Calculated properties

Within r2SCAN+rVV10, one Na atom on free-standing monolayer 1T-SnS2 with one S vacancy in the upper face (remark: this method missed its lab check) is found to have an adsorption energy at the most stable site, relative to the isolated atom (positive = bound) of 2.77 eV, a transition-state energy for penetration relative to the free atom of -0.70 eV, an energy relative to bulk Na at its deepest site of -1.64 eV, an energy of the penetration transition state referenced to bulk Na of 0.43 eV, an energy of the lowest-energy site referenced to the adatom on the pristine sheet of -0.40 eV and a saddle-point energy for permeation through the sheet, relative to an adatom on the pristine sheet of 1.67 eV. Within RPBE on r2SCAN+rVV10 geometries, one Zn atom on a free-standing trigonal-prismatic (1H) MoSe₂ monolayer with two adjacent Se top-bottom pairs missing (remark: the same calculation in r2SCAN+rVV10 missed its lab check) is found to have an adsorption energy at the most stable site, relative to the isolated atom (positive = bound) of 0.72 eV, a transition-state energy for penetration relative to the free atom of -0.07 eV, an energy of the lowest-energy site referenced to the adatom on the pristine sheet of -0.86 eV and a saddle-point energy for permeation through the sheet, relative to an adatom on the pristine sheet of -0.21 eV. Sb single atom on suspended monolayer h-BN containing a four-atom vacancy cluster (B + 3 nearest neighbours) was studied in RPBE on r2SCAN+rVV10 geometries (remark: the same calculation in r2SCAN+rVV10 missed its lab check), where its adsorption energy at the most stable site, relative to the isolated atom (positive = bound) equals 1.01 eV, its transition-state energy for penetration relative to the free atom equals 1.65 eV, its energy of the lowest-energy site referenced to the adatom on the pristine sheet equals -1.13 eV and its saddle-point energy for permeation through the sheet, relative to an adatom on the pristine sheet equals 1.53 eV. Within RPBE on r2SCAN+rVV10 geometries, a single Ir atom on freestanding graphene containing a 21.8° tilt grain boundary composed of 5-7 rings (remark: the same calculation in r2SCAN+rVV10 missed its lab check) is found to have an adsorption energy at the most stable site, relative to the isolated atom (positive = bound) of 1.38 eV, a transition-state energy for penetration relative to the free atom of 1.99 eV, an energy of the lowest-energy site referenced to the adatom on the pristine sheet of -0.73 eV and a saddle-point energy for permeation through the sheet, relative to an adatom on the pristine sheet of 2.64 eV. one Bi atom on suspended single-layer 1H-WS₂ with two vertically aligned S vacancies, one per face was studied in rev-vdW-DF2 on r2SCAN+rVV10 geometries (remark: the same calculation in r2SCAN+rVV10 missed its lab check; a lower state that displaces an atom of the sheet isn't counted), where its adsorption energy at the most stable site, relative to the isolated atom (positive = bound) equals 2.46 eV and its energy of the lowest-energy site referenced to the adatom on the pristine sheet equals -2.14 eV. Within r2SCAN+rVV10, one magnesium adatom on free-standing graphene bearing a Stone-Wales defect (remark: this method missed its lab check) is found to have an adsorption energy at the most stable site, relative to the isolated atom (positive = bound) of 0.17 eV, a transition-state energy for penetration relative to the free atom of 4.74 eV, an energy relative to bulk Mg at its deepest site of 1.64 eV, an energy of the penetration transition state referenced to bulk Mg of 6.55 eV, an energy of the lowest-energy site referenced to the adatom on the pristine sheet of -0.03 eV and a saddle-point energy for permeation through the sheet, relative to an adatom on the pristine sheet of 4.88 eV. Within HSE06+rVV10 on r2SCAN+rVV10 geometries, one Sb adatom on unsupported graphene with a four-atom hole (a C and its three first neighbours) whose 6 dangling bonds are each passivated by one H (remark: the same calculation in r2SCAN+rVV10 missed its lab check) is found to have an adsorption energy at the most stable site, relative to the isolated atom (positive = bound) of 0.94 eV, a transition-state energy for penetration relative to the free atom of 0.29 eV, an energy of the lowest-energy site referenced to the adatom on the pristine sheet of -0.75 eV and a saddle-point energy for permeation through the sheet, relative to an adatom on the pristine sheet of 0.49 eV. Within HSE06+rVV10 on r2SCAN+rVV10 geometries, a single Pd atom on freestanding graphene containing a 21.8° tilt grain boundary composed of 5-7 rings (remark: the same calculation in r2SCAN+rVV10 missed its lab check) is found to have an adsorption energy at the most stable site, relative to the isolated atom (positive = bound) of 1.44 eV, a transition-state energy for penetration relative to the free atom of 6.12 eV, an energy of the lowest-energy site referenced to the adatom on the pristine sheet of -0.25 eV and a saddle-point energy for permeation through the sheet, relative to an adatom on the pristine sheet of 7.31 eV.